Calculated properties

Crystal	Case	Theory	Remark	Core-level Co 2p3/2 binding energy (from the Fermi level, calibrated to one measured line) [eV]
bare Co(0001)	surface Co atom (bonded to H and 9 Co; level with the adsorbate-free surface's top heavy atom; one of 3 alike) beside reacted HCl (split into Cl (on Co) and H (on Co)), coverage 1.19 per nm²	RPBE ΔSCF on r2SCAN+rVV10 geometries	its calibration, in a metal, may not carry over; other products may be lower; about the mean of a spin-split line	778.18